Simulation summary

V_O defect in the interface region of a-Al<sub>2</sub>O<sub>3</sub> on a-InGa<sub>3</sub>Zn<sub>2</sub>O<sub>8</sub>, 0.4 Å into the amorphous Al2O3 from interface 2, total charge +2, reaction: H in the O vacancy + H on a nearby anion → the vacancy + H2 by HSE06 (remark: one path at one site in one model; the H2 is bound to the site; an end point may not be fully relaxed; the end is hardly a minimum; the path dips below its start; the reactants have a lower arrangement; not checked against measurements) → energy of the final state relative to the initial state 0.58 eV
vacant O site near the interface of orthorhombic-phase Hf<sub>0.5</sub>Zr<sub>0.5</sub>O<sub>2</sub>(100) on amorphous SiO<sub>2</sub>, 0.7 Å into the orthorhombic Hf0.5Zr0.5O2 from interface 1, total charge 0, reaction: the O vacancy + H2 → 2 H on its cations by r2SCAN (remark: one path at one site in one model; the start was held apart, and is no minimum; the H2 is bound to the site; not checked against measurements) → energy of the final state relative to the initial state -2.00 eV